rutile TiO$_2$ [P4$_2$/mnm], -1.5% biaxial strain in the (100) plane by DFT (PBE) → strain energy 4.793 meV per atom, average in-plane normal stress (+ tensile, − compressive) -4.774 GPa
wurtzite GaP [P6$_3$mc], +1.6% uniaxial strain along [11-20] by CHGNet 0.3.0 (machine-learned potential) → strain energy 0.816 meV per atom, tension-positive uniaxial stress 0.854 GPa
rock-salt VC [Fm-3m], +1.6% biaxial strain in the (001) plane by GFN1-xTB (tight binding) → strain energy 6.988 meV per atom, average in-plane normal stress (+ tensile, − compressive) 6.790 GPa
MgZnSi$_2$O$_6$ [C2/c], +1.5% shear strain between [100] and [010] by DFT (r2SCAN) → strain energy 0.514 meV per atom, shearing stress (τ) 1.008 GPa
GeSi$_2$ [Cm], +1.5% biaxial strain in the (001) plane by GFN1-xTB (tight binding) → strain energy 4.025 meV per atom, average in-plane normal stress (+ tensile, − compressive) 1.866 GPa
barium strontium niobium oxide Ba$_3$SrNb$_2$O$_9$ [P-3m1], +6.75% shear strain between [1-100] and [11-20] by DFT (r2SCAN) → strain energy 14.03 meV per atom, shearing stress (τ) 4.157 GPa
InGa6Sb7 [R3m], +2% uniaxial strain along [11-20], other dimensions held by DFT (r2SCAN) → strain energy 3.323 meV per atom, tension-positive uniaxial stress 1.826 GPa
Cd3Hg2S3Se2 [R3m], -0.5% biaxial strain in the (0001) plane by PBEsol+D3 → strain energy 0.438 meV per atom, average in-plane normal stress (+ tensile, − compressive) -0.492 GPa
MgZn4S4Se [R3m], +1.5% biaxial strain in the (10-10) plane by MACE-MPA-0 (machine-learned potential) → strain energy 3.362 meV per atom, average in-plane normal stress (+ tensile, − compressive) 1.649 GPa
Li$_4$Ti$_2$SiGeO$_{10}$ [P-4m2], +1.2% biaxial strain in the (001) plane by PET-MAD-S 1.6 (machine-learned potential) → strain energy 1.781 meV per atom, average in-plane normal stress (+ tensile, − compressive) 2.268 GPa
HgZnSSe [R3m], -3.6% uniaxial strain along [0001] by DFT-LDA → strain energy 6.745 meV per atom, tension-positive uniaxial stress -2.512 GPa
Na$_4$SSe [P4/mmm], +2% biaxial strain in the (001) plane by PET-MAD-S 1.6 (machine-learned potential) → strain energy 3.313 meV per atom, average in-plane normal stress (+ tensile, − compressive) 1.064 GPa
Si$_2$GeSn [P-4m2], -1.6% uniaxial strain along [110] by PET-OMAD-S (machine-learned potential) → strain energy 1.242 meV per atom, tension-positive uniaxial stress -1.020 GPa
monoclinic BaBiO$_3$ [C2/m], +6.75% shear strain between [010] and [001] by DFT (PBEsol) → strain energy 10.33 meV per atom, shearing stress (τ) 3.362 GPa
magnesium aluminum nitride Mg$_3$Al$_2$N$_4$ [C2/c], +1% biaxial strain in the (100) plane by DFT (PBE) → strain energy 1.560 meV per atom, average in-plane normal stress (+ tensile, − compressive) 2.294 GPa
In2GaS3 [Immm], -1.5% biaxial strain in the (001) plane by PET-OMat-S (machine-learned potential) → strain energy 2.714 meV per atom, average in-plane normal stress (+ tensile, − compressive) -1.360 GPa
yttrium scandium aluminum nitride YScAl$_2$N$_4$ [P2/m], -0.5% biaxial strain in the (001) plane by SevenNet-0 (machine-learned potential) → strain energy 0.718 meV per atom, average in-plane normal stress (+ tensile, − compressive) -2.139 GPa
Y$_3$InGa$_3$AlN$_8$ [Pm], +3% uniaxial strain along [001] by PET-OMAD-S+D3(BJ) (machine-learned potential) → strain energy 4.393 meV per atom, tension-positive uniaxial stress 3.694 GPa
Si$_5$C$_3$ [Cm], -1.6% biaxial strain in the (001) plane by GFN1-xTB (tight binding) → strain energy 6.337 meV per atom, average in-plane normal stress (+ tensile, − compressive) -4.444 GPa
In2Ga5As7 [R3m], +2% biaxial strain in the (0001) plane by DFT (PBE) → strain energy 7.253 meV per atom, average in-plane normal stress (+ tensile, − compressive) 2.281 GPa
SnSi$_3$O$_8$ [C2/m], +2% biaxial strain in the (010) plane, other dimensions held by DFT (PBEsol) → strain energy 10.61 meV per atom, average in-plane normal stress (+ tensile, − compressive) 9.576 GPa
barium calcium titanium oxide BaCaTi$_2$O$_6$ [P4/mmm], +3% biaxial strain in the (001) plane by DFT (PBEsol) (remark: doubtful) → strain energy 22.79 meV per atom
intermetallic Fe$_4$Co$_3$Ni [Im-3m], +1% uniaxial strain along [111] by PET-OMat-S (machine-learned potential) → strain energy 1.003 meV per atom, tension-positive uniaxial stress 2.750 GPa
tungsten molybdenum sulfide W$_3$MoS$_8$, ultrathin sheet, +2% uniaxial strain in its plane, at right angles to a shortest lattice vector, other dimensions held by GFN1-xTB (tight binding) → strain energy 3.877 meV per atom, in-plane uniaxial stress (+ tensile, − compressive) 2.018 N/m